{"compound": "CuAl", "space_group": "P2/m", "method": "DFT-r2SCAN", "near-Fermi-level density of states (DOS, window half-width ≈ 0.2 eV) [states/eV per atom]": 0.302, "Drude plasma energy ħω_p averaged over directions [eV]": 6.827, "direction-averaged resistivity scaling figure of merit (ρ0λ) [10⁻¹⁶ Ω m²]": 10.41}
{"compound": "Zr3MoRu2", "space_group": "P4/mmm", "method": "DFT-PBEsol", "c33 [GPa]": 322.9, "c44 [GPa]": 63.52, "VRH Poisson's ratio": 0.325, "polycrystalline P-wave velocity [km s⁻¹]": 5.575, "transverse elastic wave velocity in the polycrystal [km s⁻¹]": 2.837, "ΘD (elastic) [K]": 366.3}
{"compound": "TaRu5", "space_group": "Cmmm", "method": "RPA@r2SCAN", "formation energy from the elements [eV per atom]": -0.08}
{"compound": "Mo5W", "space_group": "P4/mmm", "method": "DFT-HSE06", "calculated energy band gap [eV]": 0.00}
{"compound": "zinc-blende BP", "method": "DFT-HSE06", "calculated energy band gap [eV]": 1.95, "lab value": "band gap = 2.0 eV (298 K)"}
{"compound": "Ga3TeSe2", "space_group": "Cm", "method": "PET-OMAD-S+D3(BJ) (machine-learned potential)", "wavenumber of the lowest-lying optical phonon at the Brillouin zone centre (negative if imaginary) [cm^-1]": 44.26}
{"compound": "Ba4Sr2ZrO8", "space_group": "I4/mmm", "method": "SOGGA", "average high-frequency dielectric constant": 3.924, "static refractive index n(0) averaged over directions": 1.981, "linear birefringence (e-ray index minus o-ray index)": 0.004}
{"compound": "Ca2VO3", "space_group": "Immm", "system": "-0.8% uniaxial strain along [010]", "method": "DFT-r2SCAN", "net magnetization [μB/atom]": 0.00}
{"compound": "CaMgSi3", "space_group": "Pmn2_1", "method": "PET-MAD-S 1.6 (machine-learned potential)", "wavenumber of the lowest-lying optical phonon at the Brillouin zone centre (negative if imaginary) [cm^-1]": 68.30}
{"compound": "ZrAgSi", "space_group": "P-6m2", "method": "DFT-PBEsol", "bulk modulus K [GPa]": 142}
{"compound": "L12 PtCo3", "method": "RPA@PBEsol", "remark": "doubtful: it includes the strain energy of another functional's geometry", "formation energy from the elements [eV per atom]": -0.12}
{"compound": "TaCu2Al", "space_group": "P4mm", "method": "LDA (VWN)", "near-Fermi-level density of states (DOS, window half-width ≈ 0.2 eV) [states/eV per atom]": 0.389, "average vF [10⁵ m/s]": 5.656}
{"compound": "LiIrO2", "space_group": "R-3m", "method": "DFT-r2SCAN", "orientationally averaged effective hole mass (harmonic average) [m_0]": 2.391}
{"compound": "MnO", "space_group": "Cmc2_1", "method": "DFT-HSE06", "cell parameter a [Å]": 3.407, "lattice constant b [Å]": 5.725, "c-axis length [Å]": 5.410, "theoretical density [g/cm^3]": 4.466, "average nearest-neighbor distance [Å]": 2.045, "shortest Mn–neighbor distance in the first coordination shell [Å]": 2.045, "lab value": "MnO (manganosite, Fm-3m): density = 5.46 g/cm³"}
{"compound": "CsSnTe2S", "space_group": "P1", "method": "DFT-r2SCAN", "CBM effective mass [m_0]": 0.38}
{"compound": "NaGaS2", "space_group": "I-42d", "method": "rVV10", "calculated energy band gap [eV]": 2.52}
{"compound": "NbWV2Ge2", "space_group": "P4mm", "method": "DFT-PBEsol", "remark": "doubtful: the cell is unstable against strain in DFT", "c11 [GPa]": 199.2, "c12 [GPa]": 274.8, "c13 [GPa]": 149.5, "c33 [GPa]": 368.7, "c44 [GPa]": 74.43}
{"compound": "TiNbAlN", "space_group": "P-6m2", "method": "DFT-PBEsol", "calculated energy band gap [eV]": 0.00}
{"compound": "GaBiO4", "space_group": "Cmmm", "method": "DFT-r2SCAN", "bulk modulus K [GPa]": 184}
{"compound": "Ca2In3GaTe8", "space_group": "Pm", "system": "+3.6% biaxial strain in the (010) plane", "method": "PET-OMat-S (machine-learned potential)", "total energy per atom referenced to zero strain [meV atom⁻¹]": 13.31, "⟨σ∥⟩ (tension positive) [GPa]": 1.535}
{"compound": "Ba2BeN2", "space_group": "I4/mmm", "system": "+1.5% uniaxial strain along [100], other dimensions held", "method": "DFT-r2SCAN", "average nearest-neighbor distance [Å]": 2.005, "shortest N–neighbor distance in the first coordination shell [Å]": 1.546, "longest N bond length in the first coordination shell [Å]": 1.546}
{"compound": "AgCuHgSiSe4", "space_group": "I-4", "method": "PET-OMAD-S (machine-learned potential)", "wavenumber of the lowest-lying optical phonon at the Brillouin zone centre (negative if imaginary) [cm^-1]": 28.90, "direction-averaged lattice contribution to the thermal conductivity at 300 K [W/m·K]": 0.738, "κL (⊥ c, 300 K) [W/m·K]": 0.782, "lattice thermal conductivity in the c direction at 300 K [W/m·K]": 0.651, "κl,avg (300 K, no isotope scattering) [W/m·K]": 0.741}
{"compound": "NbZn", "space_group": "P4/mmm", "method": "DFT-r2SCAN", "e-ph resistivity at 300 K (I ∥ ab) [μΩ-cm]": 8.717, "phonon-limited resistivity along the c axis at 300 K [μΩ-cm]": 38.67, "total EPC strength λ": 0.400, "conduction-electron mean free path at 300 K [nm]": 9.415}
{"compound": "ordered HgS0.25Se0.75", "space_group": "P3m1", "method": "DFT-r2SCAN", "remark": "doubtful: two programs disagree under PBEsol", "volume [A^3/atom]": 28.7}